DFT results

compound; symmetry; method; volume [Å³ per atom]
monoclinic YbGeI4; C2/m; r²SCAN+rVV10; 37